Computed values

Within TASK, near-interface oxygen vacancy in a-La2O3/a-SiO2 (at a depth of 1.6 Å in amorphous SiO2 from interface 1, 2-fold coordinated by Si) (remark: one site in one model; the defect moves or rebonds away from this site; not converged with the cell's size; the same calculation in HSE06 missed its lab check) is found to have a trap energy ET − EV for the +2/0 transition, with respect to the a-La2O3 valence band of 2.40 eV.
an O vacancy near the interface of amorphous La2O3 on amorphous HfO2 (5.2 Å into the amorphous HfO2 from interface 2, at a site bonded to 3 Hf) was studied in r2SCAN (remark: one site in one model; a metastable level in HSE06; the glass itself may hold the carrier; includes a wider rearrangement of the stack; not converged with the cell's size; a lower structure may be missing; the same calculation in HSE06 missed its lab check), where its trap energy ET − EV for the +2/+1 transition, with respect to the a-La2O3 valence band equals 3.13 eV.